DFT results

- Sc3ZrP4 [Cmmm]: r2SCAN formation energy from the elements -1.7 eV/atom
- KIr4GaAl2Ge [P4/nmm], (001) surface: r2SCAN E_vac − EF 2.0 eV
- CsZr2N3 [P-3m1]: r2SCAN volumetric mass density 6.32 g/cm³, decomposition energy (negative if stable) -3 meV atom⁻¹, cohesive energy 5.83 eV/atom
- monoclinic SnRh₂As [P2₁/c, no. 14], (010) face: RPBE RPBE adsorption energy of S -0.22 eV, adsorption energy of CO calculated with the RPBE functional -0.99 eV, energy of adsorption of S minus that of CO using the Hammer–Hansen–Nørskov revised PBE (RPBE) functional 0.77 eV
- SrIr2SiAs [P4/mmm]: r2SCAN average volume per atom 19 Å3/atom
- monoclinic Al₂InZnAsSe₄ [C2, no. 5]: r²SCAN+rVV10 formation energy from the elements -0.8 eV/atom
- trigonal GaZnCdAsS₂ [P3m1, no. 156]: r2SCAN volumetric mass density 4.74 g/cm³, decomposition energy (negative if stable) 44 meV atom⁻¹, cohesive energy 3.06 eV/atom
- perovskite HfCaO₃: DD-r²SCANH with spin-orbit coupling calculated VBM–CBM gap 7.2 eV